Simulation summary

compound  symmetry  system  functional  remark  result
AgIn(Te₀.₆₂₅S₀.₃₇₅)₂  I4̄2d, tetragonal  chemically disordered alloy  r2SCAN+rVV10  -  E_form -0.39 eV per atom
monoclinic Hf₃Sr₂O₈  C2/m, monoclinic  Hᵢ defect, in the growth regime where the defect forms most readily  r2SCAN with HSE06 band edges  -  defect formation enthalpy with the Fermi energy at midgap 0.63 eV
tetragonal CdHgMg₂S₄  I4̄2m, tetragonal  Fe_Mg defect, in the growth regime where the defect forms most readily  r2SCAN with HSE06 band edges  further charges may be stable  defect formation enthalpy with the Fermi energy at midgap 0.15 eV
monoclinic TiPt₃Na₄O₈  C2/m, monoclinic  -  r²SCAN  -  E_form -1.57 eV per atom
cubic GaLiK₂F₆  Fm3̄m, cubic  Mg_Ga defect  r2SCAN with HSE06 band edges  further charges may be stable  zero-phonon line for electron capture in charge state 0 6.07 eV; relaxation energy E_rel (electron capture, initial charge 0) 2.78 eV; mean phonon energy E_ph for capture of an electron by the 0 charge state 52 meV; S (Huang–Rhys, lower bound) for e⁻ capture at q = 0 53.7; classical electron capture barrier for charge state 0 0.97 eV; emission maximum assuming radiative electron capture by a center of charge 0 3.29 eV
LuCuSi  P63/mmc  (0001) surface, ending in half a plane of Lu over CuSi  r²SCAN  -  isotropic surface stress f (tensile positive) -0.1 N/m
rhombohedral Bi₃LuO₆  R3̄, rhombohedral  V_O defect, frac. coords [0.02, 0.17, 0.87], Wyckoff symbol 18f  r2SCAN with HSE06 band edges  further charges may be stable  ε(0/+2) − E_v 2.37 eV; E_c − ε(0/+2) 1.09 eV
(101̄0) hexagonal TlGd₂ surface  P6₃/mmc, hexagonal  terminated by a half layer of Gd over GdTl  r²SCAN  -  on-site magnetic moment μ of the outermost Gd atoms 7.71 μB